Task: estimate the DFT-r2SCAN result for Sc12Ni6Pd (Im-3).
Answer: formation energy -0.37 eV/atom